Computed values

ωB97M-V//ωB97X-D3(BJ) predicts that the gas-phase abstraction reaction of O atoms with Si(OCH3)4 to give Si(OCH2)(OCH3)3 and OH (remark: this method missed its lab check on activation energies) has an activation enthalpy at 298 K (from separated reactants, triplet path) of 3.4 kJ/mol.
DFT (r2SCAN) gives an O atom (bonded to 1 In and 2 Ga; 3.74 Å from the defect) at interstitial H (charge +1; as a hydroxyl; nearest metals Ga at 2.4 Å, Ga at 2.5 Å, Ga at 2.6 Å, In at 2.8 Å and Ga at 2.8 Å) in amorphous In-Ga oxide (In:Ga = 1:5) (remark: such values missed their lab check; a learned potential made the glass) a quadrupole coupling C_Q of ¹⁷O of 5.06 MHz and a field-gradient asymmetry η of 0.22.
DD-PBE0 on HSE06 geometries predicts that W on Hf's site next to a vacancy of O in monoclinic HfO2 (P21/c) (charge -2, spin 1, on the O site with 3 Hf at a mean 2.08 Å, about C1 symmetry, nucleus: W with 4 O at 2.06 to 2.18 Å and 2 Hf at 2.75 to 2.77 Å, part of the defect and with the most spin) (remark: transition-metal guests' couplings missed their lab check; the ground state is unsure; the orbital term is left out, and may be large; the isotropic part lacks core polarization) has an axial ¹⁸³W hyperfine coupling b (A∥ = a + 2b) of 13.2 MHz.
binary-encounter-Bethe (BEB) theory on G0W0 levels//ωB97X-D3(BJ) predicts that gaseous CuCp(CO) (name: carbonyl(cyclopentadienyl)copper) (remark: not checked against measurements) has an electron-impact ionization rate coefficient (Maxwellian electrons, kT = 2 eV) of 7.6e-16 m³/s, an electron-impact ionization rate coefficient (Maxwellian electrons, kT = 3 eV) of 4.7e-15 m³/s, an electron-impact ionization rate coefficient (Maxwellian electrons, kT = 5 eV) of 2.6e-14 m³/s and an electron-impact ionization rate coefficient (Maxwellian electrons, kT = 10 eV) of 1.2e-13 m³/s.
HISS gives V_O+F near the SiO2/4H-SiC polar-face interfaces (5.0 Å into the amorphous SiO2 from interface 1, the Si face, (0001), of 4H-SiC against SiO2) (remark: one site in one model; the same calculation in HSE06 missed its lab check) a transition level above valence band of 4H-SiC (+1/0) of 2.69 eV.
r²SCAN+rVV10//rev-vdW-DF2 gives the reaction N2H4* → 2 NH2* on Ir(211) precovered with 1.6 (MeCp) per nm² (1.82 nm² cell) (remark: the same calculation in rev-vdW-DF2 missed its lab check on clean surfaces' barriers; any barrier to entering the layer is left out) an energy of the transition state relative to the gas-phase reactant of -1.63 eV.
DFT (PBEsol) gives the band of the bend of CH bonded to two C and Hf (mixed with the C-C stretch of CH bonded to two C and Hf; the 3rd highest in wavenumber of 7 such; 3 modes per cell) at the reacting site after the step O-H* + Hf(MeCp)2Me(OMe) → O-Hf(MeCp)Me(OMe)* + MeCpH on OH-terminated α-cristobalite SiO2(101) with 4.9 single Si-OH groups per nm² (1.6 nm² cell) (remark: such values missed their lab check in r2SCAN+rVV10; the product may have lower forms) a harmonic wavenumber (intensity-weighted mean) of 1041 cm-1.
hybrid DFT (HSE06) gives a vacancy of C next to a vacancy of C in C (Fd-3m) (net spin 0 μB at charge +2 and 1 μB at charge +1) a transition level above valence band (+2/+1) of 0.29 eV and a transition level below conduction band (+2/+1) of 5.00 eV.
LAK on r²SCAN geometries gives a Ga atom (bonded to 5 O; 3.76 Å from the defect) at an O vacancy (charge 0; the missing O was bonded to 2 In and 2 Ga; nearest metals In at 1.8 Å, Ga at 1.8 Å, In at 2.1 Å, Ga at 2.3 Å and Ga at 3.7 Å) in amorphous In-Ga-O with In:Ga = 2:1 (remark: such values missed their lab check; a learned potential made the glass; the sign means little, as η is near 1) a quadrupole coupling C_Q of ⁷¹Ga of 11.2 MHz.
TASK gives near-interfacial V_O defect with one H atom added, a-SiO2 on a-InGaZnO4, model #2 (6.6 Å into the amorphous InGaZnO4 from interface 1) (remark: one site in one model; one charge is only metastable; the passivant doesn't stay bonded at the defect; the defect moves or rebonds away from this site; an unsure charge correction; its depth differs with its charge; the same calculation in HSE06 missed its lab check) a transition level above valence band of amorphous InGaZnO4 (+3/+2) of 4.75 eV.
DFT (PBEsol) gives the band of the symmetric N-H stretch of weakly hydrogen-bonded NH2 bonded to Hf and Si (one mode per cell) at the reacting site before the step N-Hf(NH2)(NMe2)2* + NH3 → N-Hf(NH2)2(NMe2)* + HNMe2 (earlier: Hf(NMe2)4 binds at N-H and loses NMe2 as HNMe2, then NH3 replaces the grafted group's NMe2 with NH2, releasing HNMe2) on β-Si3N4(0001) (NH2: 6.0 nm⁻², NH: 6.0 nm⁻²) (1.5 nm² cell) (remark: not checked against measurements) an infrared intensity (per cell, field normal to the surface) of 0.1 km/mol.
hybrid DFT (HSE06) gives Cl_O–F_i in monoclinic zirconium dioxide (P21/c) (charge -1, spin 1/2, on the O site with 3 Zr at a mean 2.09 Å, about C1 symmetry, nucleus: Zr with 7 O at 2.04 to 2.35 Å and 1 Cl at 3.26 Å, 4.01 Å from the atom with the most spin) (remark: hardly checked against measurements for such a metal; the orbital term is left out, and may be large; the isotropic part lacks core polarization) an axial ⁹¹Zr hyperfine coupling b (A∥ = a + 2b) of 0.84 MHz.
LAK on r²SCAN geometries gives a Zn atom (neighbours O at 1.87, 1.89 and 2.01 Å; nearest metal Zn at 3.18 Å; 2.47 Å from the defect) at an O vacancy (charge +2; the missing O was bonded to 1 In, 1 Ga and 2 Zn; nearest metals Ga at 2.3 Å, Zn at 2.3 Å, Zn at 2.5 Å, In at 2.6 Å and Zn at 3.1 Å) in amorphous mixed oxide of indium, gallium and zinc in the atomic proportions 3:2:1 (remark: such values missed their lab check; a learned potential made the glass) a quadrupole coupling C_Q of ⁶⁷Zn of 50.2 MHz and a field-gradient asymmetry η of 0.47.
optB88-vdW//rev-vdW-DF2 predicts that the reaction AlCpI* → Al(Cp)* + I* on Al/Cu-terminated θ-CuAl2(101) (remark: this method puts whole depositions too far uphill) has a reaction energy (each species adsorbed separately) of -0.24 eV.
LAK on r²SCAN geometries gives a Ga atom (neighbours O at 1.83, 1.89 and 1.93 Å; nearest metal Zn at 2.74 Å; 2.14 Å from the defect) with the most spin in its sphere at an O vacancy holding one H (charge 0; as H on metal; the missing O was bonded to 2 Ga and 1 Zn; nearest metals Zn at 1.7 Å, Ga at 2.1 Å, Ga at 2.1 Å, Ga at 3.4 Å and Zn at 3.4 Å) in amorphous Ga-Zn-O with Ga:Zn = 1:2 (remark: not checked against measurements; a learned potential made the glass; it may ionize in a larger cell; the isotropic part lacks core polarization; this form is never the stable one in HSE06) an isotropic ⁶⁹Ga hyperfine coupling of 3380 MHz, a principal ⁶⁹Ga hyperfine value (smallest in size) of 3302 MHz, a principal ⁶⁹Ga hyperfine value (middle in size) of 3303 MHz and a principal ⁶⁹Ga hyperfine value (largest in size) of 3534 MHz.
DFT (r2SCAN) predicts that 3C-SiC (F-43m) with Ti on 6.25% of the Si sites (3.0×10²¹ cm⁻³) (periodic array of neutral dopants, at the undoped r2SCAN lattice, no spin-orbit coupling) (remark: not checked against measurements) has a mean energy of the lowest Ti d level in the conduction band (above the valence band edge) of 3.17 eV, a bottom of the lowest Ti d level in the conduction band (above the valence band edge) of 2.59 eV, a top of the lowest Ti d level in the conduction band (above the valence band edge) of 3.76 eV, a filling of the lowest Ti d level in the conduction band of 0.0 % and a share on Ti of the lowest Ti d level in the conduction band of 67 %.